DFT results

H interstitial in 4:1:1 (In:Ga:Zn) amorphous In-Ga-Zn oxide (174-atom sample no. 7, Fermi level at the conduction band minimum, against ½H2) was studied in HSE06 (relaxed in HSE06) (remark: a learned potential made the glass; the activation energy is too high, to judge by measurements; corrected for the glass's own relaxation), where its E_form,min + E_mig (long-range), charge +1 equals -0.27 eV.